Calculated properties

According to r2SCAN on r2SCAN+rVV10 geometries, an O atom (in Cl2HHfO2; bonded to H, O and Hf) of the adsorbed product of the step O-HfCl3* + H2O2 → O-HfCl2(OOH)* + HCl (earlier: HfCl4 binds at O-H and loses Cl as HCl) on α-cristobalite SiO2(101) with 4.9 single silanols per nm² (coverage 0.61 per nm²) (remark: the product may have lower forms) has a Bader charge of O (ground state) of -0.70 e.

At the r2SCAN on r2SCAN+rVV10 geometries level, a surface O atom (bonded to 3 Mg, and to Si of the adsorbate; 0.2 Å above the adsorbate-free surface's top heavy atom) beside the adsorbed product of the step O-H* + SiMe3(NMe2) → O-SiMe3* + HNMe2 on OH-terminated MgO(111) with a bridging OH density of 13.1 nm⁻² (adsorbed at an areal density of 1.09/nm²) (remark: the product may have lower forms) shows a Bader charge of O (ground state) of -1.63 e and a Bader charge of O (with the core hole, counting its charge) of -0.93 e.

According to DFT-r2SCAN, S on O's site in monoclinic ZrO2 (space group P21/c) (charge 0, on the O site with 3 Zr at 2.05 to 2.16 Å) has a Bader charge of O (mean over 3 atoms 3.0 Å from the defect's centre) of -1.35 e, a Bader charge of Zr (one atom 3.0 Å from the defect's centre) of 2.65 e, a Bader charge of O (one atom 3.1 Å from the defect's centre) of -1.30 e, a Bader charge of Zr (one atom 3.2 Å from the defect's centre) of 2.67 e, a Bader charge of O (one atom 3.3 Å from the defect's centre) of -1.30 e and a Bader charge of Zr (one atom 3.4 Å from the defect's centre) of 2.66 e.

According to DFT-r2SCAN, the H(i)-Ge(Al) complex in α-Al2O3 (charge 0, atom: O with 3 Al at 1.89 to 1.98 Å and 1 Ge at 2.04 Å, 2.0 Å from the defect) has a Bader charge of O (ground state) of -1.58 e and a change in the Bader charge of O (from the perfect crystal) of 0.10 e.

According to DFT-r2SCAN, Ga(Ti) in rutile (TiO2) (defect charge of -1) has a Bader charge of O (mean over 6 atoms 2.0 Å from the defect's centre) of -1.18 e, a Bader charge of Ti (mean over 2 atoms 3.0 Å from the defect's centre) of 2.35 e, a Bader charge of O (mean over 4 atoms 3.5 Å from the defect's centre) of -1.18 e and a Bader charge of Ti (mean over 4 atoms 3.5 Å from the defect's centre) of 2.34 e.

At the r2SCAN on r2SCAN+rVV10 geometries level, an O atom (bonded to H and C, and to Ni of the surface) of intact adsorbed HCOOH on clean (010) face of orthorhombic NiSi (Pnma, shortest axis b) (adsorbed at an areal density of 0.89/nm²) (remark: the thin slab distorts; the surface is metastable, as it has a lower form) shows a Bader charge of O (ground state) of -1.17 e, a Bader charge of O (with the core hole, counting its charge) of -0.79 e and an adsorbate's gain of Bader electrons with the core hole (which overstates the charge transfer) of 0.45.

According to DFT-r2SCAN, an extra O atom in amorphous WSi2 (in one cell, at the most stable site, with nearby atoms Si 1.76, Si 1.77, Si 1.77 Å away) (remark: a learned potential made the glass) has a Bader charge of O of -1.74 e, a rough partial volume of O of 2.5 Å³ and a largest displacement of a host atom (one of W) of 0.21 Å.

According to r2SCAN on r2SCAN+rVV10 geometries, a surface O atom (bonded to 3 In, and to Si of the adsorbate; 0.1 Å above the adsorbate-free surface's top heavy atom) beside the adsorbed product of the step SiMe3(NMe2) → SiMe3* + NMe2* on pristine bixbyite-type In2O3(111) (adsorbed at an areal density of 0.56/nm²) (remark: the product may have lower forms) has a Bader charge of O (ground state) of -1.47 e and a Bader charge of O (with the core hole, counting its charge) of -0.90 e.

At the r2SCAN on r2SCAN+rVV10 geometries level, an O atom (bonded to C; O-C 1.15 Å; one of 3 alike) of intact adsorbed W(CO)6 on pristine C54 TiSi2(001) (adsorbed at an areal density of 0.64/nm²) (remark: the thin slab distorts; the surface is metastable, as it has a lower form; at best metastable, as a reacted form is lower; a charge-transfer final state, so the main line may lie higher) shows a Bader charge of O (with the core hole, counting its charge) of -0.73 e and an adsorbate's gain of Bader electrons with the core hole (which overstates the charge transfer) of 0.74.

According to r2SCAN on r2SCAN+rVV10 geometries, an O atom (bonded to Ta of the surface) of reacted O3 (split into 3 × O (on Ta)) on bare cubic TaN(100), distorted (coverage 0.65 per nm²) (remark: the thin slab distorts; the surface is metastable, as it has a lower form; other products may be lower) has a Bader charge of O (ground state) of -0.95 e, a Bader charge of O (with the core hole, counting its charge) of -0.62 e and an adsorbate's gain of Bader electrons with the core hole (which overstates the charge transfer) of 0.70.

According to DFT-r2SCAN, Ir(Hf) in monoclinic HfO2 (charge -3, atom: O with 2 Hf at 1.98 to 2.10 Å and 1 Ir at 2.01 Å, 2.0 Å from the defect) has a Bader charge of O (ground state) of -1.18 e and a change in the Bader charge of O (from the perfect crystal) of 0.11 e.

At the r2SCAN on r2SCAN+rVV10 geometries level, an O atom (bonded to 3 Ru of the surface) of reacted N2O (split into N2 (on Ru) and O (on Ru)) on clean Ru(0001) (adsorbed at an areal density of 0.99/nm²) (remark: other products may be lower) shows a Bader charge of O (ground state) of -0.86 e, a Bader charge of O (with the core hole, counting its charge) of -0.64 e and an adsorbate's gain of Bader electrons with the core hole (which overstates the charge transfer) of 0.79.

At the r2SCAN on r2SCAN+rVV10 geometries level, an O atom (in O2; bonded to O, and to N of the surface) of reacted O3 (split into O (on Si) and O2 (on N and Si)) on bare (0001) β-Si3N4 (adsorbed at an areal density of 0.67/nm²) (remark: the surface is metastable, as it has a lower form; other products may be lower) shows a Bader charge of O (ground state) of -0.20 e.

According to r2SCAN on r2SCAN+rVV10 geometries, a surface O atom (bonded to O, Zn and In; 2.6 Å below the adsorbate-free surface's top heavy atom) beside reacted F2 (split into F (on Ga and Zn) and F (on Zn)) on pristine surface of amorphous InGaZnO4 (adsorbed at an areal density of 0.86/nm²) (remark: one small patch, and a learned potential made the glass; other products may be lower) has a Bader charge of O (ground state) of -0.65 e and a Bader charge of O (with the core hole, counting its charge) of -0.41 e.

At the RPBE level, the O–vacancy complex in Co (space group No. 225) (FM order, CN(O–Co) = 5) shows a Bader charge of O of -1.04 e, a Bader volume of O of 9.1 Å³, a magnetic moment of O of 0.19 μB and a change in total magnetic moment from the perfect crystal of -1.4 μB.

According to DFT-r2SCAN, O(i) in zinc-blende InP (space group No. 216) (charge 0, atom: O with 1 P at 1.58 Å and 1 In at 2.09 Å, part of the defect) has a Bader charge of O (ground state) of -1.42 e.

According to DFT-r2SCAN, the H(i)-Va(Zn) complex in wurtzite ZnO (charge -1, atom: O with 3 Zn at 1.90 Å, 2.1 Å from the defect) has a Bader charge of O (ground state) of -1.25 e and a change in the Bader charge of O (from the perfect crystal) of 0.02 e.

According to DFT-r2SCAN, an O atom (bonded to 3 Hf at 2.02 to 2.09 Å; 2.5 Å from the defect's centre; 4.3 Å into the monoclinic HfO2(010) from the electrode's outer plane) at interstitial O (2.1 Å into the monoclinic HfO2(010) from the electrode's outer plane) in a stack of monoclinic HfO2(010) between TiN(001) electrodes (remark: one small model of the interface; the stack has a lower, rebuilt form; includes a wider rearrangement of the stack; atoms move off their sites) has a Bader charge of O (ground state) of -1.30 e and a gain of electrons on the atom with a core hole (in the bands within about 1 eV of the Fermi level) of 0.00.

At the r2SCAN on r2SCAN+rVV10 geometries level, an O atom (bonded to 2 Si of the surface) of reacted N2O (split into N2 (with no bond to the surface) and O (on Si)) on (2×1)-reconstructed Si(100) surface with each dimer atom capped by one Cl (adsorbed at an areal density of 0.85/nm²) (remark: other products may be lower) shows a Bader charge of O (ground state) of -1.62 e, a Bader charge of O (with the core hole, counting its charge) of -0.95 e and an adsorbate's gain of Bader electrons with the core hole (which overstates the charge transfer) of 0.32.

According to r2SCAN on r2SCAN+rVV10 geometries, an O atom (bonded to C, and to Mo of the surface) of intact adsorbed W(CO)6 on bare Mo(110) (coverage 0.89 per nm²) (remark: partly dissociated, with a bond stretched by over 18%) has a Bader charge of O (ground state) of -1.18 e, a Bader charge of O (with the core hole, counting its charge) of -0.78 e and an adsorbate's gain of Bader electrons with the core hole (which overstates the charge transfer) of 0.86.

According to DFT-r2SCAN, O(i) in TiAl (space group No. 123) (most favorable position, O surrounded by 1 Al and 4 Ti atoms) (remark: run without spin, though r2SCAN would give the crystal moments) has a Bader charge of O of -1.62 e and a Bader volume of O of 10.5 Å³.

At the DFT-r2SCAN level, an O atom (bonded to 2 Al at 1.75 to 1.83 Å and 1 Mo at 2.17 Å; bonded to the added Mo; 3.7 Å into the amorphous Al2O3 from the electrode's outer plane) at Mo on Al's site (1.9 Å into the amorphous Al2O3 from the electrode's outer plane) in a stack of amorphous Al2O3 between Mo(110) electrodes with 6.2 more O per nm² (remark: one small model of the interface; the stack has a lower, rebuilt form; includes a wider rearrangement of the stack) shows a Bader charge of O (ground state) of -1.59 e and a gain of electrons on the atom with a core hole (in the bands within about 1 eV of the Fermi level) of -0.02.

At the r2SCAN on r2SCAN+rVV10 geometries level, a surface O atom (bonded to H and 2 La, and to Mo of the adsorbate; donating an H bond to O; 0.3 Å below the adsorbate-free surface's top heavy atom) beside the adsorbed product of the step O-H* + MoO2Cl2 → O-MoO2Cl* + HCl on hydroxylated hexagonal La2O3(0001), with 10.0 OH per nm² (coverage 0.83 per nm²) (remark: one of several forms of this termination; the surface is metastable, as it has a lower form; the product may have lower forms; a little less sure, as it converged slowly) shows a Bader charge of O (with the core hole, counting its charge) of -0.86 e.

According to DFT-r2SCAN, the O(i)-O(i) complex in beta-Ga2O3 (q = 0, 3-fold coordinated O site, host O–Ga bond lengths 1.84–1.94 Å) has a Bader charge of O (one atom 3.5 Å from the defect's centre) of -1.30 e, a Bader charge of O (mean over 2 atoms 3.6 Å from the defect's centre) of -1.29 e, a Bader charge of Ga (one atom 3.7 Å from the defect's centre) of 1.92 e, a Bader charge of Ga (one atom 3.8 Å from the defect's centre, the lower in value of 2 sorts there) of 1.92 e, a Bader charge of Ga (one atom 3.8 Å from the defect's centre, the higher in value of 2 sorts there) of 1.99 e and a Bader charge of Ga (one atom 3.9 Å from the defect's centre) of 1.99 e.